beta-Ga2O3 in C2/m, Fe on Ga's site next to Zn on Ga's site, charge -1, spin 5/2, on the Ga site with 4 O at a mean 1.84 Å and the Ga site with 6 O at a mean 2.00 Å, about C1 symmetry, nucleus: O with 2 Ga at 1.83 Å and 1 Fe at 1.97 Å, 1.97 Å from the atom with the most spin by HSE06 -> p contribution to the site's PAW-sphere spin magnetisation 0.074 electrons
α-alumina, Si replacing Al complexed with Ge replacing Al, charge +1, spin 1/2, about C1 symmetry, nucleus: O with 3 Al at 1.85 to 1.95 Å and 1 Ge at 2.14 Å, 2.14 Å from the atom with the most spin by HSE06 (remark: this charge is never the stable one) -> p contribution to the site's PAW-sphere spin magnetisation 0.054 electrons